First-principles data

Q: What does rVV10 give for a neutral native Se interstitial in Pt4SSe5Te2 (space group P1) (vs. pure elements, 24 atoms/cell)?
A: The ΔEf is 2.0 eV.